Simulation summary

formula, symmetry, system, observed, theory, remark, result
PdSnSe3, C2/m, "neutral vacancy on the Sn sublattice (V_Sn), 30 atoms per supercell", -, DFT-r2SCAN, doubtful, net spin moment of the cell 2 μB
Pd5InSb, P4/mmm, "Co substituting for Pd (12-fold site), 1 in 20", -, PET-OMat-S (machine-learned potential), -, substitution energy 1.49 eV
HfSn2S3Se3, -, "Pb substituting for Sn (next to 4 S and 2 Se) in a sheet, 25% Pb", -, DFT-r2SCAN, -, ionization potential 6.40 eV
GdFeSi, P4/nmm, -, saturation moment per atom 2.37 μB (PbFCl type), DFT-PBEsol, -, net moment 2.45 μB per atom
La2YIn3Se4S2, P-1, -, -, SevenNet-l3i5 (machine-learned potential), -, energy of formation -1.35 eV per atom
In2Al3P2As3, C2, "neutral antisite As on the Al sublattice (As_Al) (site 2 of 2), 30 atoms per supercell", -, DFT-HSE06, -, mean outward shift of the defect site's first shell of neighbours 0.132 Å; largest shift of a host atom 0.220 Å
MgZnGe3O8, Cm, "neutral H interstitial (H_i), pure-element reservoirs, 26-atom supercell", -, r2SCAN+rVV10, -, defect formation energy 2.07 eV
Ir2CoPtGe4Si4, P2/m, -, -, mBEEF, -, volume 15.4 Å³ per atom